{"formula": "gas-phase EI fragmentation pathway MoBr₅ + e⁻ → MoBr₄ + Br⁺ + 2e⁻", "xc": "PBE0-D3(BJ)//ωB97X-D3(BJ)", "remark": "not checked against measurements", "thermochemical threshold E_th(0 K) [eV]": 13.01}
{"formula": "electron-induced ion-pair dissociation of gaseous GeCl₂(PH₃) into PH₃⁺ and GeCl₂⁻", "xc": "B2GP-PLYP-D3(BJ)//ωB97X-D3(BJ)", "remark": "not checked against measurements", "thermochemical threshold E_th(0 K) [eV]": 8.71}
{"formula": "the gas-phase ion-pair formation e⁻ + SnCl4 → SnCl3⁺ + Cl⁻ + e⁻", "xc": "PBE0-D3(BJ)//ωB97X-D3(BJ)", "remark": "not checked against measurements", "thermochemical threshold E_th(0 K) [eV]": 8.65}
{"formula": "HfBr₂ + O⁻ channel of DEA to gaseous HfOBr₂", "xc": "B2GP-PLYP-D3(BJ)//ωB97X-D3(BJ)", "remark": "not checked against measurements", "thermochemical threshold E_th(0 K) [eV]": 6.05}
{"formula": "gas-phase dissociative electron attachment e⁻ + TiCp(NH2) → Ti(NH2) + Cp⁻", "xc": "CCSD(T)//ωB97X-D3(BJ)", "remark": "not checked against measurements", "thermochemical threshold E_th(0 K) [eV]": 2.87}
{"formula": "electron-induced dipolar dissociation of gaseous SiH₃(NCO) into SiH₃⁺ and NCO⁻", "xc": "CCSD(T)//ωB97X-D3(BJ)", "remark": "not checked against measurements", "thermochemical threshold E_th(0 K) [eV]": 9.47}
{"formula": "gas-phase dissociative ionization e⁻ + AlMe3(OMe2) → AlMe2(OMe2) + CH3⁺ + 2 e⁻", "xc": "r²SCAN-D4//ωB97X-D3(BJ)", "remark": "not checked against measurements", "thermochemical threshold E_th(0 K) [eV]": 13.54}
{"formula": "gas-phase ion-pair formation e⁻ + GeCpMe3 → GeMe3⁺ + Cp⁻ + e⁻", "xc": "ωB97M-V//ωB97X-D3(BJ)", "remark": "not checked against measurements", "thermochemical threshold E_th(0 K) [eV]": 7.21}
{"formula": "gas-phase dissociative ionization e⁻ + Mg(OH)(OEt) → Mg(OH)⁺ + OEt + 2 e⁻", "xc": "r²SCAN-D4//ωB97X-D3(BJ)", "remark": "not checked against measurements; a structure keeps a stray imaginary mode", "thermochemical threshold E_th(0 K) [eV]": 11.22}
{"formula": "gas-phase EI fragmentation POI₂ + e⁻ → [POI]⁺ + I + 2e⁻", "xc": "PBE0-D3(BJ)//ωB97X-D3(BJ)", "remark": "not checked against measurements", "thermochemical threshold E_th(0 K) [eV]": 10.57}
{"formula": "gas-phase ion-pair formation e⁻ + 4-NCC6H4NH2 → C7H5N2⁺ (SMILES N#Cc1ccc([NH])cc1) + H⁻ + e⁻", "case": "parent molecule: 4-aminobenzonitrile", "xc": "ωB97M-V//ωB97X-D3(BJ)", "remark": "not checked against measurements", "thermochemical threshold E_th(0 K) [eV]": 11.77}
{"formula": "Cl⁻ formation from gaseous MoFCl by electron-induced ion-pair dissociation, leaving MoF⁺", "xc": "ωB97M-V//ωB97X-D3(BJ)", "remark": "not checked against measurements", "thermochemical threshold E_th(0 K) [eV]": 8.37}
{"formula": "the gas-phase dissociative electron attachment e⁻ + RuO2(OH)2 → RuO(OH)2⁻ + O", "xc": "B2GP-PLYP-D3(BJ)//ωB97X-D3(BJ)", "remark": "not checked against measurements", "thermochemical threshold E_th(0 K) [eV]": 2.58}
{"formula": "gas-phase EI fragmentation pathway WOBr₄ + e⁻ → WOBr₃ + Br⁺ + 2e⁻", "xc": "PBE0-D3(BJ)//ωB97X-D3(BJ)", "remark": "not checked against measurements", "thermochemical threshold E_th(0 K) [eV]": 13.93}
{"formula": "neutral loss of H₂O on electron ionization of gaseous AlH(OH₂) (products: AlH⁺ + H₂O + 2 e⁻)", "xc": "ωB97M-V//ωB97X-D3(BJ)", "remark": "not checked against measurements; a structure keeps a stray imaginary mode", "thermochemical threshold E_th(0 K) [eV]": 8.56}
{"formula": "gas-phase EI fragmentation ZrHF₃ + e⁻ → [ZrF₃]⁺ + H + 2e⁻", "xc": "ωB97M-V//ωB97X-D3(BJ)", "remark": "not checked against measurements", "thermochemical threshold E_th(0 K) [eV]": 11.04}
{"formula": "gas-phase dissociative electron attachment e⁻ + InMePh → InPh⁻ + CH3", "xc": "CCSD(T)//ωB97X-D3(BJ)", "remark": "not checked against measurements", "thermochemical threshold E_th(0 K) [eV]": 0.60}
{"formula": "gas-phase dissociative electron attachment e⁻ + Rh(acac)(C4H6) → Rh(C4H6)⁻ + acac", "case": "acac: acetylacetonato, ligand: butadiene", "xc": "PBE0-D3(BJ)//ωB97X-D3(BJ)", "remark": "not checked against measurements; a ground state's spin is unsure", "thermochemical threshold E_th(0 K) [eV]": 3.88}
{"formula": "the gas-phase dissociative electron attachment e⁻ + SiMe3(OH) → SiMe3 + OH⁻", "xc": "CCSD(T)//ωB97X-D3(BJ)", "remark": "not checked against measurements", "thermochemical threshold E_th(0 K) [eV]": 3.84}
{"formula": "gas-phase ion-pair formation e⁻ + SnCl3(acac) → SnCl3⁻ + acac⁺ (rearranged) + e⁻", "case": "acac: acetylacetonato", "xc": "r²SCAN-D4//ωB97X-D3(BJ)", "remark": "not checked against measurements", "thermochemical threshold E_th(0 K) [eV]": 7.44}
{"formula": "gas-phase dissociative electron attachment e⁻ + MoCl3(NCMe)2 → MoCl2(NCMe)2⁻ + Cl", "case": "NCMe: acetonitrile", "xc": "B2GP-PLYP-D3(BJ)//ωB97X-D3(BJ)", "remark": "not checked against measurements; a ground state's spin is unsure", "thermochemical threshold E_th(0 K) [eV]": 3.01}
{"formula": "breakup of a free B(NH₂) molecule into atomic boron and NH₂⁻ on electron capture", "xc": "CCSD(T)//ωB97X-D3(BJ)", "remark": "not checked against measurements", "thermochemical threshold E_th(0 K) [eV]": 4.78}
{"formula": "MoOFCl + O⁻ channel of DEA to gaseous MoO₂FCl", "xc": "r²SCAN-D4//ωB97X-D3(BJ)", "remark": "not checked against measurements", "thermochemical threshold E_th(0 K) [eV]": 5.03}
{"formula": "the gas-phase dissociative ionization e⁻ + MoCl5(NMe3) → MoCl5 + NMe3⁺ + 2 e⁻", "xc": "PBE0-D3(BJ)//ωB97X-D3(BJ)", "remark": "not checked against measurements", "thermochemical threshold E_th(0 K) [eV]": 8.42}
{"formula": "gas-phase EI fragmentation pathway GaF₃ + e⁻ → GaF₂ + F⁺ + 2e⁻", "xc": "B2GP-PLYP-D3(BJ)//ωB97X-D3(BJ)", "remark": "not checked against measurements", "thermochemical threshold E_th(0 K) [eV]": 22.51}
{"formula": "the gas-phase dissociative electron attachment e⁻ + CH2CHO → CHCHO⁻ + H", "case": "parent molecule: vinoxy radical", "xc": "B2GP-PLYP-D3(BJ)//ωB97X-D3(BJ)", "remark": "not checked against measurements", "thermochemical threshold E_th(0 K) [eV]": 2.86}
{"formula": "gas-phase dissociative ionization e⁻ + GeHMe → GeH + CH3⁺ + 2 e⁻", "xc": "ωB97M-V//ωB97X-D3(BJ)", "remark": "not checked against measurements", "thermochemical threshold E_th(0 K) [eV]": 12.42}
{"formula": "gas-phase dissociative electron attachment e⁻ + Ti(NMe2) → Ti⁻ + NMe2", "xc": "r²SCAN-D4//ωB97X-D3(BJ)", "remark": "not checked against measurements; a ground state's spin is unsure", "thermochemical threshold E_th(0 K) [eV]": 2.64}
{"formula": "gas-phase dissociative electron attachment e⁻ + Si(SiMe3)F2 → Si(SiMe3)F + F⁻", "xc": "ωB97M-V//ωB97X-D3(BJ)", "remark": "not checked against measurements", "thermochemical threshold E_th(0 K) [eV]": 2.13}
{"formula": "the gas-phase ion-pair formation e⁻ + SnH3(vinyl) → SnH3⁻ + C2H3⁺ + e⁻", "xc": "B2GP-PLYP-D3(BJ)//ωB97X-D3(BJ)", "remark": "not checked against measurements", "thermochemical threshold E_th(0 K) [eV]": 10.00}
{"formula": "the gas-phase ion-pair formation e⁻ + PHF2 → PHF⁺ + F⁻ + e⁻", "xc": "r²SCAN-D4//ωB97X-D3(BJ)", "remark": "not checked against measurements", "thermochemical threshold E_th(0 K) [eV]": 11.41}
{"formula": "gas-phase ion-pair formation e⁻ + Ru(OMe)3 → Ru(OMe)2⁻ + OCH3⁺ (rearranged) + e⁻", "xc": "PBE0-D3(BJ)//ωB97X-D3(BJ)", "remark": "not checked against measurements", "thermochemical threshold E_th(0 K) [eV]": 8.70}